Calculations on monoclinic Au2TcI6 (C2/m, No. 12) with r2SCAN+rVV10 yield a computed direct gap E_g^dir of 0.49 eV.